[transition-state theory on rev-vdW-DF2//r2SCAN+rVV10] hydroxylated α-cristobalite SiO2(101) (4.9 OH/nm², single silanols), etch step (*NH)SiF2(CH3) + H2O(g) → *NH2 + SiF2(CH3)(OH)(g) (H2O breaking the last Si-N back bond), simulation box with 1.63 nm² in-plane area (remark: r2SCAN+rVV10 missed its lab check on barriers): log base 10 of the number of barrier crossings per second per open site from the gas at 25 °C and 1 Torr = -6.2, log base 10 of the number of barrier crossings per second per open site from the gas at 250 °C and 1 Torr = -2.7, log base 10 of the number of barrier crossings per second per open site from the gas at 600 °C and 1 Torr = -0.7, common logarithm of the rate coefficient in s⁻¹ for crossing the barrier from the adsorbed state at 25 °C = -4.8, common logarithm of the rate coefficient in s⁻¹ for crossing the barrier from the adsorbed state at 250 °C = 2.7, common logarithm of the rate coefficient in s⁻¹ for crossing the barrier from the adsorbed state at 600 °C = 6.7